{"formula": "gaseous TaF5(NH3)", "xc": "PBE0-D3(BJ)", "shortest centre–ligand Ta–F bond length [Å]": 1.850, "maximum Ta-F distance between the central atom and its ligands [Å]": 1.882, "Ta-N bond length (central atom to ligand) [Å]": 2.310, "IAO net atomic charge on the central tantalum atom [e]": 2.20, "q_Bader(Ta), central atom [e]": 3.26}